First-principles data

Crystal & Space group & Method & Result \\
\hline
Zr$_2$V$_3$Al & R$\bar{3}$m & DFT (r2SCAN) & computed VBM–CBM gap 0.00 eV \\
La3YIn & Cmcm & DFT (r2SCAN) & real part ε$_1$ of the complex permittivity for 633 nm light -11; imaginary relative permittivity (2nk) at 633 nm 24 \\
TlCr$_2$HfO$_8$ & P2/c & r²SCAN+U & size of the spin moment per chromium atom with spin-orbit interaction included 0.44 Bohr magnetons; total m$_s$ (with SOC) 1.00 μB per formula unit \\
Ba2AlSbTe5 & Pnma & r²SCAN+rVV10 & ΔE$_{hull}$ 0.0 meV per atom; cohesion energy 3.79 eV atom⁻¹; calculated density 5.41 g cm⁻³; formation energy per atom including spin-orbit coupling -1.164 eV atom⁻¹ \\
Zr$_3$RhCu$_2$Al$_3$ & P$\bar{6}$2m & DFT (r2SCAN) & G-modulus 68.2 GPa; Young's modulus of elasticity 176 GPa; negative ratio of transverse to axial strain 0.29; calculated density 6.43 g cm⁻³; incompressibility K 140 GPa; A$_U$ 0.89 \\
CoRu$_3$Al$_4$ & I4/mmm & DFT (r2SCAN) & mean atomic volume 12.9 Å3/atom \\
ZrNb3C4 & Cmmm & DFT (r2SCAN) & Drude plasma energy ħΩ_p 5.84 eV; square root of the mean-square Fermi velocity 6.76 ×10⁵ m/s; ρ$_{0λ}$ product 10.2 ×10⁻¹⁶ Ω m²; smallest principal plasma frequency 5.77 eV; largest principal value of ω$_p$ 5.89 eV; figure of merit ρλ along the optimal transport axis 9.83 ×10⁻¹⁶ Ω m² \\
Ba$_2$BiTaO$_6$ & C2/m & r²SCAN shifted to the HSE06 gap & zero-frequency electronic refractive index 2.20; high-frequency relative permittivity 4.83; refractive index at 589 nm 2.27; optical anisotropy Δn in the long-wavelength limit 0.017; birefringence at a wavelength of 589 nm 0.015; Abbe number V$_d$ 21 \\
Fe2CuZn & Cmm2 & DFT (r2SCAN) & Drude plasma energy ħΩ_p 4.64 eV; square root of the mean-square Fermi velocity 5.19 ×10⁵ m/s; ρ$_{0λ}$ product 12.5 ×10⁻¹⁶ Ω m²; smallest principal plasma frequency 2.37 eV; largest principal value of ω$_p$ 5.59 eV; figure of merit ρλ along the optimal transport axis 8.55 ×10⁻¹⁶ Ω m² \\
Sr2YAlTe5 & Cmc21 & r²SCAN+rVV10 shifted to the HSE06 gap & zero-frequency electronic refractive index 2.66; high-frequency relative permittivity 7.06; refractive index at 589 nm 2.98; optical anisotropy Δn in the long-wavelength limit 0.058; birefringence at a wavelength of 589 nm 0.171; photon energy hν at the 1 per micron onset of direct absorption 2.09 eV \\
LuScNi$_4$ & F$\bar{4}$3m & DFT (r2SCAN) & EFG tensor eigenvalue V$_{zz}$ for Lu 0.00 ×10²¹ V/m²; EFG tensor eigenvalue V$_{zz}$ for Sc 0.00 ×10²¹ V/m²; EFG tensor eigenvalue V$_{zz}$ for Ni -4.02 ×10²¹ V/m²; quadrupole asymmetry parameter for nickel 0.00; Ni NQCC (absolute value) 15.7 MHz; Ni NQR frequency ν$_{NQR}$ (highest line) 7.87 MHz \\
Fe$_2$CoPt$_2$ & C2/m & DFT (r2SCAN) & per-atom electron population of the occupied Fe(3d) states 6.5; mean energy of the filled iron 3d states measured from the Fermi level -3.33 eV; per-atom electron population of the occupied Co(3d) states 7.7; mean energy of the filled cobalt 3d states measured from the Fermi level -2.40 eV; per-atom electron population of the occupied Pt(5d) states 9.0; mean energy of the filled platinum 5d states measured from the Fermi level -3.82 eV \\
Ca$_2$Rh$_3$GaSi$_4$ & P$\bar{4}$m2 & DFT (r2SCAN) & d$_{NN}$(Rh–Si) 2.39 Å; d$_{NN}$(Ga–Si) 2.49 Å; d$_{NN}$(Ca–Si) 3.09 Å \\
Na2SnSi2O7 & P-1 & DFT (r2SCAN) & average Bader charge of Na 0.89 e; average Bader charge of Sn 2.71 e; average Bader charge of Si 3.32 e; average Bader charge of O -1.59 e \\
Hf$_4$C$_2$BiSe & P$\bar{6}$m2 & DFT (r2SCAN) & Drude plasma energy ħΩ_p 4.52 eV; square root of the mean-square Fermi velocity 6.96 ×10⁵ m/s; ρ$_{0λ}$ product 17.1 ×10⁻¹⁶ Ω m²; smallest principal plasma frequency 2.46 eV; largest principal value of ω$_p$ 5.25 eV; figure of merit ρλ along the optimal transport axis 12.5 ×10⁻¹⁶ Ω m² \\
delta-Lu$_6$UO$_{12}$ & - & DFT (r2SCAN) & mean atomic volume 13.3 Å3/atom \\